Simulation summary

Calculations on MoTaW4 (Cmmm) with PBEsol yield a density of states within about 0.2 eV of the Fermi energy of 0.400 states/eV per atom, a GH of 139.2 GPa, a Hill-averaged Young's modulus of 361.3 GPa, a direction-averaged Drude plasma frequency of 6.923 eV, a direction-averaged resistivity scaling figure of merit (ρ0λ) of 9.397 10⁻¹⁶ Ω m² and a Poisson's ratio (Voigt–Reuss–Hill average) of 0.297.